We ran r2SCAN on Ir in Fm-3m (compression ∥ [110], all other σij = 0) (remark: past the first instability in r2SCAN) and found that its shortest Ir-Ir distance (among the unstrained crystal's neighbours, at the first peak of stress) is 2.24 Å and its longest Ir-Ir distance (among the unstrained crystal's neighbours, at the first peak of stress) is 2.81 Å.